Computed values

crystal, space group, system, theory, remark, result
amorphous SiO2 with 4.1 OH per nm², -, "reaction O-H* + MoOCl4 → O-MoOCl3* + HCl at a full inhibitor layer of butylphosphonic acid (bound by BuPO3H2 + OH* → PC4H10O3* + H2O; 3.4 per nm²), 1.45 nm² cell", rev-vdW-DF2//r²SCAN+rVV10, "not checked against measurements; from a constrained structure, not a true saddle; one patch of a glass that a learned potential made; the slab has a lower form; the true top may be higher", "ETS − E(separated reactants) 2.36 eV; activation energy Ea referenced to the adsorbed state 3.04 eV; shift of the transition-state energy by the inhibitor, inhibited less uninhibited surface, each at its best site 2.64 eV"
α-AlF3(11-20), -, "reaction Al* + 3 F* + PMe3(g) → Al vacancy + AlF3(PMe3)(g) at a top Al atom (originally bonded to 5 F), 1.39 nm² cell", ωB97M-V//r²SCAN+rVV10, not checked against measurements, "overall reaction energy, normalised to the number of atoms removed 2.53 eV"
amorphous Al2O3 with 7.2 OH/nm², -, "Mo(CO)6 adsorbed on a full inhibitor layer of 1-octanethiol (bound by OctSH + OH* → C8H17S* + H2O; 4.5 per nm²), less one molecule per cell,, surface cell area 1.11 nm², p = 10 Pa", transition-state theory on HSE06-D3(BJ)//r²SCAN+rVV10, not checked against measurements; one patch of a glass that a learned potential made; the slab has a lower form; with estimated vibrations, "common logarithm of the fraction of sites occupied by the intact molecule at equilibrium at 250 °C, disregarding reactions -8.5"
"indium zinc oxide (amorphous, 1 In per 3 Zn)", -, "Zn atom (with a share of the trapped electrons; neighbours O at 2.01, 2.05 and 2.05 Å; nearest metal Zn at 2.45 Å; 4.82 Å from the defect) at interstitial H (charge -1; as a hydroxyl; nearest metals Zn at 2.3 Å, Zn at 2.5 Å, Zn at 2.6 Å, In at 2.7 Å and Zn at 3.0 Å)", DFT (r2SCAN), "not checked against measurements; a learned potential made the glass; it may ionize in a larger cell; metals trap two of the electrons, and in HSE06 such forms are almost never as stable as charge +1; without the cell's charged background, about 0.2 eV higher per unit of positive charge; with the core hole its sign may differ", "initial-state zinc 1s core-electron binding energy minus its mean value in the film without defects 0.38 eV; Zn 1s binding energy shift without final-state effects, relative to the same atom in the absence of the defect 0.07 eV"
"hydroxylated monoclinic HfO2(-111) surface (2.3 terminal OH/nm², 2.3 bridging OH/nm²)", -, "C atom (in C9H24HfN3; bonded to 2 H, N and C; one of 3 alike) of the adsorbed product of the step O-H* + Hf(NEtMe)4 → O-Hf(NEtMe)3* + HNEtMe, adsorbed at a surface density of 0.76 × 10¹⁴ per cm²", r²SCAN ΔSCF on r²SCAN+rVV10 geometries, "its lab check passed, but had no case like this; the product may have lower forms", "C 1s BE (vs. E_vac of the adsorbate-free surface, one-point calibration to experiment) 290.36 eV"
an isolated pair of neutral Nb and Cd atoms, -, lowest electronic state found, scalar-relativistic r²SCAN, -, energy of the HOMO with the atoms 0.7 Å apart -3.73 eV; energy of the HOMO with the atoms 0.8 Å apart -3.91 eV; energy of the HOMO with the atoms 0.9 Å apart -2.93 eV; energy of the HOMO with the atoms 1 Å apart -3.30 eV; energy of the HOMO with the atoms 1.1 Å apart -3.54 eV; energy of the HOMO with the atoms 1.2 Å apart -3.59 eV
amorphous In-Ga-Zn-O (In:Ga:Zn = 5:1:6), -, "Zn atom (bonded to 4 O; 3.90 Å from the defect) at an O vacancy (charge 0; the missing O was bonded to 1 In and 3 Zn; nearest metals In at 1.5 Å, Zn at 1.8 Å, Zn at 1.9 Å, Zn at 2.6 Å and Zn at 3.0 Å)", DFT (r2SCAN), such values missed their lab check; a learned potential made the glass, ⁶⁷Zn quadrupolar coupling constant C_Q 26.3 MHz; EFG asymmetry parameter η 0.50
the transition state of the gas-phase oxidative addition PtCl2(CO)2 + SiH2Cl2 → Pt(SiH2Cl)Cl3(CO)2, -, singlet path, ωB97X-D3(BJ), -, r_Si–Cl (breaking bond) 2.24 Å; bond order (Mayer) of the Si–Cl bond undergoing cleavage 0.85; forming Pt–Si bond length 2.65 Å; MBO of the forming Pt–Si bond 0.37; forming Pt–Cl bond length 2.48 Å; MBO of the forming Pt–Cl bond 0.35
the aqueous cleavage of the Si-N bond of Si(NHSiH3)3-NH2 (a cluster model of silicon nitride) by HF with H3O⁺, -, "3 further explicit waters, etchant at 1 mol/L, its parts already together, associative path", ωB97M-V/C-PCM//B3LYP-D4, this method missed its lab check; ωB97M-V's Si-N barriers are far below those from measured etch rates, ΔG‡ at 25 °C (maximum rise in G from the reactants or any prior minimum) 34.2 kJ mol⁻¹; log10(k_Eyring/s⁻¹) per bond at 25 °C with 1 mol/L pre-associated etchant 6.8
antipolar orthorhombic Pbca Hf0.5Zr0.5O2 with a titanium cation fraction of 6.25%, -, "in-plane cell vectors of the polar phase's (001) plane scaled by 0% biaxial strain, own orientation of lowest energy, one special quasi-random Hf15Zr15Ti2O64 cell", HSE06 on r²SCAN+rVV10 geometries, not checked against measurements, "highest occupied level relative to that of the polar Pca2_1 film, aligned at the anions -0.12 eV; lowest unoccupied level relative to that of the polar Pca21 film, aligned at the anions -0.12 eV"
borophosphosilicate glass with three B and two P to 14 Si (modelled as Si28B6P4O75), -, "reaction B-O + H2 → B-H + H-O of one molecule with one B-O bond, at one 1.35 Å bond picked as typical, with the attacked B bonded to 3 O, and the leaving O to 1 B and 1 Si at an angle of 142° to the bond, with the molecule beside it, before it reacts", r²SCAN+rVV10, the glass is a bond-switching model, net atomic charge on the attacked B (Bader) 2.43 e; net Bader charge on the departing O -1.62 e; net Bader charge on the reacting molecule's attacking H 0.01 e; net atomic charge of the transferred H from Bader analysis 0.00 e
silicon-rich amorphous SiN:H containing 13 at.% hydrogen (modeled as Si52N56H16), -, "reaction Si-N + HF → Si-F + H-N of one molecule with one Si-N bond, at one 1.75 Å bond picked as typical, with the attacked Si bonded to 1 H and 3 N, and the leaving N to 3 Si at angles of 108° and 125° to the bond, with the molecule beside it, before it reacts", r²SCAN+rVV10, the glass is a bond-switching model, d(Si–N) between the attacked and leaving atoms 1.75 Å; r(Si_attacked–F_molecule) 3.79 Å; separation of the migrating hydrogen from the molecule-derived fluorine 0.97 Å; d(N_leaving–H_transferred) 4.15 Å
amorphous In-Ga-Zn oxide (In:Ga:Zn = 3:1:2), -, "In atom (bonded to 4 O at 2.06 to 2.13 Å), defect-free, quenched sample 2", HSE06 on r²SCAN geometries, "such values missed their lab check, which had only other elements; a learned potential made the glass", QCC C_Q for In-115 -220 MHz
"stepped (000-1) surface of 4H-SiC (bilayer step height), all other surface sites capped by H", -, "reaction SiH3Cl(g) → SiH3* + Cl* (dissociative adsorption) at two neighbouring atoms of a step's edge (bare Si and bare Si), periodic surface cell, 2.62 nm²", r²SCAN+rVV10, -, "interatomic distance of the newly created Si-Si bond in the reaction product 2.39 Å; d(Cl-Si) of the new bond, product 2.12 Å"
bare a-InGaZnO4, -, "surface Zn atom (bonded to 2 O, and to Ru of the adsorbate; 0.9 Å below the adsorbate-free surface's top heavy atom) beside intact adsorbed Ru(EtCp)2, adsorbed at a surface density of 0.86 × 10¹⁴ per cm²", HSE06 ΔSCF on r²SCAN+rVV10 geometries, "its lab check passed, but had no case like this; one small patch, and a learned potential made the glass; a bond of the surface opens", ΔBE(Zn 2p3/2) vs. the substrate peak 0.45 eV
niobium trialuminide, #139, "Nb_i, TiAl3-type structure, with off-site displacement of a single Al atom", RPBE + dilute-defect thermodynamics, not checked against measurements; may not be converged with the cell's size, effective E_f of the defect in stoichiometric material at low T 5.86 eV
reaction BH3* + Cl* → BH2* + HCl* on Rh(111) precovered with 4.0 Cl per nm², -, cell cross-section 1.01 nm^2, RPBE//rev-vdW-DF2, "only an estimate, as no saddle converged; the clean surface's value is doubtful; the top lies below the separated reactants or products", "change in transition-state energy from the clean surface, with both energies relative to the gas 0.28 eV"
gas-phase dissociation HfMeF → HfF + CH3, -, -, ωB97M-V//ωB97X-D3(BJ), not checked against measurements; the spin-orbit correction may lower a closed shell slightly too much, D_0 2.91 eV
"aqueous conversion of [VO2Cl2(OH)]²⁻ (trigonal bipyramidal, singlet) to [VO2Cl2(OH)(H2O)]²⁻ (octahedral, singlet)", -, mass-balanced with liquid-phase water, ωB97M-V/SMD//B3LYP-D4 with 12 explicit outer waters and a learned potential's vibrations, not checked against measurements; unsure by about 10 kJ/mol, standard Gibbs free energy change at 25 °C 6.0 kJ mol⁻¹
diamond (carbon), -, "N_C-H_i pair, ground-state configuration in each charge state", hybrid DFT (HSE06), -, "(+/0) level relative to the valence band maximum 0.82 eV; dε(+1/0)/dP, referenced to the VBM 1 meV/GPa; shift per unit pressure of the (+1/0) trap depth measured from the conduction band edge, EC − ET 5 meV/GPa"
gaseous CF3CF2CFCF2CF2CF3, -, -, ωB97M-V//ωB97X-D3(BJ), not checked against measurements, adiabatic ionisation energy to the rearranged cation 9.23 eV
"amorphous MoO3 with an OH density of 4.1 nm⁻², as a model of native Mo oxide", -, "reaction hexyne → C6H10* (in which its C bonds to the surface's O; hexyne = 3-hexyne), surface cell area 1.46 nm², p = 10 Pa", transition-state theory on HSE06-D3(BJ)//r²SCAN+rVV10, r2SCAN+rVV10 missed its lab check on sticking probabilities; one patch of a glass that a learned potential made; the path was followed in a higher electronic state; with estimated vibrations, "log10 of the first-order rate constant for reaction of the adsorbed species, in s⁻¹, at 250 °C -0.7"
zinc-blende indium phosphide, -, "H_i, q = +1, defect density 1×10²⁰ cm⁻³, RTA at 300 K, without phonon-carrier scattering", r²SCAN + T-matrix and Boltzmann transport, "this method missed its lab check on dopants that give free carriers; the defect's scattering is probably a little low; rough, as an atom is too loosely held to be harmonic", frequency up to which the spectral thermal conductivity integrates to 50% of κ_lat 1.5 THz; phonon mean free path Λ corresponding to a normalized cumulative thermal conductivity of 50% 170 nm
H3PO4-assisted hydrolysis of the Si–N bond in the silicon nitride cluster model Si(NHSiH3)2(OH)-NHSiH3 in aqueous solution, -, "microsolvated by 3 extra waters, 1 mol/L etchant, associative route, not the most favorable path found", ωB97M-V/C-PCM//B3LYP-D4, this method missed its lab check; ωB97M-V's Si-N barriers are far below those from measured etch rates, ΔG‡ at 25 °C (maximum rise in G from the reactants or any prior minimum) 74.7 kJ mol⁻¹
O interstitial in amorphous In-Ga-Zn-O (In:Ga:Zn = 2:1:2), -, "site forming a peroxide in charge state 0, one O bonded to Zn (1.95 Å) and In (2.14 Å), the other to two In (2.17 and 2.34 Å), Fermi level at the CBM, relative to ½O2", hybrid DFT (HSE06), "a learned potential made the glass; not checked against measurements, and a related check on crystals missed; a single hole may be bound too weakly; one site in one model", defect formation energy E^f[X^q] for q = -1 0.81 eV
cubic boron arsenide, -, "H_i-H_i pair, charge 0, C3v symmetry, local vibrational mode: the highest of 6, mainly a stretch of B-H", DFT (r2SCAN), the cell may be too small, "harmonic vibrational frequency 2621 cm-1; harmonic vibrational frequency (64-site supercell, single k-point) 2607 cm-1; harmonic frequency with both H atoms of the defect replaced by D 1918 cm-1; harmonic wavenumber ω for ¹⁰B labeling of a single ¹¹B site located 1.18 Å from the defect H atom 2630 cm-1"
O vacancy close to the o-Hf0.5Zr0.5O2(100)/a-SiO2 heterointerface, -, "1.8 Å into the amorphous SiO2 from interface 1, total charge 0, reaction: Si-Si + H2O → Si-OH + H-Si", HISS, one path at one site in one model; not checked against measurements, forward reaction barrier 2.31 eV; activation energy of the reverse reaction 2.06 eV; reaction energy ΔEr (EFS − EIS) 0.25 eV
solid Hf(C5H4Me)2Cl2, -, "molecular crystal, space group Pnma, Z = 4", r²SCAN-D4//rev-vdW-DF2, "the same calculation in rev-vdW-DF2 missed its lab check on differences between like compounds; melting and decomposition are ignored; this method overstates metal-organics' vapor pressures, on average over tenfold", log10(p_vap/Pa) at 25 °C -1.3; log10(p_vap/Pa) at 100 °C 2.3; log10(p_vap/Pa) at 150 °C 3.9; log10(p_vap/Pa) at 200 °C 5.2; temperature at which the vapour pressure of the solid reaches 1 Torr 369 K
the reaction SiCl3CH3* → SiCl2CH3* + Cl* on Si-terminated C54-TiSi2(111), -, -, rev-vdW-DF2, not checked against measurements, reaction energy with each species adsorbed separately -0.45 eV
breaking of the Si-N bond by OH⁻(aq) in SiN_x modeled as the cluster Si(NH2)(OH)2-NH2, -, "3 additional explicit water molecules, 1 M etchant, associative mechanism", DLPNO-CCSD(T)/CBS//B3LYP-D4 plus ωB97M-V/SMD solvation, this method missed its lab check; the change with temperature is unreliable; ωB97M-V's Si-N barriers are far below those from measured etch rates, decadic logarithm of the Eyring–Polanyi rate per bond in s⁻¹ at 80 °C with etchant at 1 mol dm⁻³ 3.7
gas-phase dissociation Mn(MeCp)(CO)2 → Mn(CO)2 + MeCp, -, -, r²SCAN-D4//ωB97X-D3(BJ), not checked against measurements; a ground state's spin is unsure, D_0 3.47 eV
Zr3Al4C6, #166, r2SCAN-relaxed structure, PBEsol + Boltzmann transport with a constant mean free path, not checked against measurements, "orbital contribution to the transverse MR ratio (3-axis avg., B·λ = 100 T·nm) 2.5 %; orbital contribution to the transverse MR ratio (3-axis avg., B·λ = 1000 T·nm) 88 %; longitudinal orbital MR (three-axis average, field × mean free path = 100 T nm) 1.3 %; longitudinal orbital MR (three-axis average, field × mean free path = 1000 T nm) 35 %"